DFT results

At the SevenNet-0+D3(BJ) (machine-learned potential) level, Ca substituting for Na in NaLiTaNbO6 (space group R3) (1 in 4) shows a substitutional energy of -2.39 eV.

At the SevenNet-0 (machine-learned potential) level, a La dopant on a Zr site in ordered Zr₀.₅Ti₀.₅Se₂ (space group No. 10) ((100)-oriented, in-plane biaxial strain of +2.4%, 1 of 4 sites doped) (remark: doubtful: it includes the strain energy of another functional's geometry) shows a substitutional energy of 0.17 eV.

At the PET-OMAD-S (machine-learned potential) level, a Ge dopant on an Al site (12-fold site) in La₃Al₁₁ (space group No. 12) (on 1 of 22 sublattice sites) shows a substitutional energy of -0.35 eV.

According to DFT-PBEsol, a P dopant on a Si site (next to 3 Ge and 1 Si) in ordered Ge₀.₇Si₀.₃ (space group No. 8) (on 1 of 9 sublattice sites) has a substitutional energy of 0.49 eV.

According to DFT-PBEsol, a Ni dopant on a Co site in TiNbCo₃Al₃ (space group No. 166) (on 1 of 12 sublattice sites) has a substitutional energy of -0.17 eV.

According to DFT-PBEsol, a P dopant on a Ge site (3-fold site) in SnSi₂CGe₂ (space group No. 156) (biaxially strained by -2% in the ordered crystal's own (0001) plane, 1 out of 8) has a substitutional energy of 0.01 eV.

According to MACE-MPA-0+D3(BJ) (machine-learned potential), S substituting for Br in CdI2-type MgBr2 (space group P-3m1) (under -0.5% of biaxial strain in the (0001) plane, 1 in 18) has a substitutional energy of 1.68 eV.

At the DFT-PBEsol level, an As dopant on a Te site (site 1 of 2) in ordered ZnSe₀.₄Te₀.₆ (space group No. 22) (on 1 of 9 sublattice sites) (remark: doubtful: it includes the strain energy of another functional's geometry) shows a substitutional energy of 1.18 eV.

According to PET-OMat-S (machine-learned potential), Pd substituting for Ni in IrCo2NiAl4 (space group P4/mmm) (1 in 4) has a substitutional energy of -0.25 eV.

At the DFT-PBEsol level, a N dopant on an O site (next to 2 Ti) in ordered PbZr₀.₅Ti₀.₅O₃ (space group No. 25) (on 1 of 24 sublattice sites) shows a substitutional energy of 4.89 eV.

At the DFT-r2SCAN level, a Si dopant on a Ga site in ordered Ga₀.₂₅Al₀.₇₅P₀.₅As₀.₅ (space group No. 6) (on 1 of 4 sublattice sites) (remark: doubtful) shows a substitutional energy of 1.64 eV.

At the PET-OMAD-S (machine-learned potential) level, Ga substituting for Al (site 2 of 5) in WCrAl10 (space group P312) (1 in 30) shows a substitutional energy of 0.40 eV.

At the revTPSS level, a P dopant on a Se site (next to 2 Mo and 1 W) in a sheet of W₂MoS₄Se₂ (on 1 of 6 sublattice sites) (remark: doubtful: it includes the strain energy of another functional's geometry) shows a substitutional energy of 1.55 eV.

At the PET-MAD-S 1.6 (machine-learned potential) level, a Ga dopant on a Si site in C40 MoSi₂ (on 1 of 18 sublattice sites) shows a substitutional energy of 0.06 eV.

At the AM05 level, an Ag dopant on a Zn site (site 5 of 5) in Mg₂Zn₅O₇ (space group No. 160) (on 1 of 15 sublattice sites) (remark: doubtful: it includes the strain energy of another functional's geometry) shows a substitutional energy of 3.82 eV.

At the MACE-MPA-0 (machine-learned potential) level, a Ga dopant on a Si site in TiMoSi (space group No. 46) (on 1 of 8 sublattice sites) shows a substitutional energy of 1.01 eV.

At the PET-OMAD-S (machine-learned potential) level, a P dopant on a Si site in 3C-SiC (on 1 of 16 sublattice sites) shows a substitutional energy of 0.60 eV.

According to MS2, an In dopant on a Ga site (next to 2 As and 2 Sb) in Ga₃AsSb₂ (space group No. 8) (on 1 of 15 sublattice sites) (remark: doubtful: it includes the strain energy of another functional's geometry) has a substitutional energy of 0.16 eV.

According to DFT-PBEsol, Ge substituting for B in In2BPAs2 (space group I-4m2) (1 in 5) (remark: doubtful: it includes the strain energy of another functional's geometry) has a substitutional energy of -1.48 eV.

At the revTPSS level, a Bi dopant on a Te site (3-fold site) in rhombohedral Sb₂Te₃ (on 1 of 21 sublattice sites) (remark: doubtful: it includes the strain energy of another functional's geometry) shows a substitutional energy of 0.48 eV.

According to PBE+D3(BJ), I substituting for Te (site 4 of 4) in Sb6S2Se3Te4 (space group P1) (1 in 8) (remark: doubtful) has a substitutional energy of -0.06 eV.

At the r²SCAN+D3(BJ) level, a Bi dopant on a Sn site in SnSi₅C₆ (space group No. 146) (on 1 of 4 sublattice sites) (remark: doubtful: it includes the strain energy of another functional's geometry) shows a substitutional energy of 3.55 eV.

At the r²SCAN+rVV10 level, an As dopant on a Se site (site 3 of 3) in ordered Hf₀.₅Ti₀.₅S₀.₅Se₁.₅ (space group No. 156) (on 1 of 12 sublattice sites) (remark: doubtful: it includes the strain energy of another functional's geometry) shows a substitutional energy of 1.81 eV.

According to r²SCAN+rVV10, a Pb dopant on a Sc site in ScGaAlInO₆ (space group No. 146) (on 1 of 4 sublattice sites) has a substitutional energy of 7.81 eV.